DFT results

formula; space group; system; method; remark; result
La2O2(O2); C2/m; C_O defect, crystallographic site 4i, (x, y, z) = (0.43, 0, 0.57); r2SCAN with HSE06 band edges; -; "(+2/+1) thermodynamic transition level above the valence band edge 1.63 eV; (+2/+1) thermodynamic transition level below the conduction band edge 3.65 eV; (+1/0) thermodynamic transition level above the valence band edge 2.47 eV; (+1/0) thermodynamic transition level below the conduction band edge 2.80 eV; (0/-1) thermodynamic transition level above the valence band edge 3.57 eV; (0/-1) thermodynamic transition level below the conduction band edge 1.70 eV"
sodium silver fluoride Na4AgF5; Immm; v_Ag defect; r2SCAN with HSE06 band edges; "further charges may be stable; Its formation energy is below zero at every Fermi level, so either the crystal takes up this defect in bulk, or a competing phase that would limit it isn't listed"; "(0/-1) thermodynamic transition level above the valence band edge 1.96 eV; (0/-1) thermodynamic transition level below the conduction band edge 1.72 eV"